optB86b-vdW run on Ag7Cu2 (space group P-3m1, no. 164) finished: mean density of states in a window of roughly ±0.4 eV centred on EF = 0.274 states/eV per atom
LDA run on RuCo2Ni3Al6 (space group I4mm, no. 107) finished: mean density of states in a window of roughly ±0.4 eV centred on EF = 0.528 states/eV per atom, maximum local spin moment = 0.001 μ_B
optB86b-vdW run on TaIr (space group I4_1/amd, no. 141) finished: mean density of states in a window of roughly ±0.4 eV centred on EF = 0.604 states/eV per atom
r2SCAN run on Ti2Si (space group P31m, no. 157) finished: mean density of states in a window of roughly ±0.4 eV centred on EF = 0.633 states/eV per atom